First-principles data

Zr<sub>3</sub>Mo gate on ZrO<sub>2</sub> by r2SCAN with HSE06 band edges (remark: a learned potential made the glass; doubtful) → hole barrier 4.108 eV
Ni<sub>3</sub>Nb gate on HfSiO<sub>4</sub> by r2SCAN with HSE06 band edges (remark: a learned potential made the glass; doubtful) → hole barrier 4.368 eV
AlCo gate on ZrO<sub>2</sub> by r2SCAN with HSE06 band edges (remark: a learned potential made the glass; doubtful) → hole barrier 3.931 eV
amorphous Hf0.9Si0.1O2 on 4H-SiC by r2SCAN with hybrid band edges (remark: a learned potential made the glass) → hole barrier 2.24 eV
crystalline NbTaC2 on amorphous HfO2 with 7 O/nm² between them by r2SCAN with HSE06 band edges (remark: a learned potential made the glass; doubtful) → hole barrier 3.755 eV
monolayer BiOBr on Sc(0001) by r2SCAN+rVV10 with HSE06 band edges (remark: this method failed a lab check: a barrier's change between two contacts, against spectra) → hole barrier 3.891 eV
largely disordered HfPd gate on HfO<sub>2</sub> by r2SCAN with HSE06 band edges (remark: a learned potential made the glass; doubtful) → hole barrier 4.27 eV
crystalline NbYC<sub>2</sub> gate on ZrO<sub>2</sub>, with 2 interfacial O atoms per nm² by r2SCAN with HSE06 band edges (remark: a learned potential made the glass; doubtful) → hole barrier 4.409 eV
Ni<sub>3</sub>Au gate on Al<sub>2</sub>O<sub>3</sub> by r2SCAN with HSE06 band edges (remark: a learned potential made the glass; doubtful) → hole barrier 3.839 eV
crystalline ScTaN<sub>2</sub> gate on HfO<sub>2</sub> by r2SCAN with HSE06 band edges (remark: a learned potential made the glass; doubtful) → hole barrier 4.472 eV
crystalline TaC gate on HfSiO<sub>4</sub> by r2SCAN with HSE06 band edges (remark: a learned potential made the glass; doubtful) → hole barrier 4.295 eV
crystalline MoAlN<sub>2</sub> gate on HfSiO<sub>4</sub>, with 7 interfacial O atoms per nm² by r2SCAN with HSE06 band edges (remark: a learned potential made the glass; doubtful) → hole barrier 3.436 eV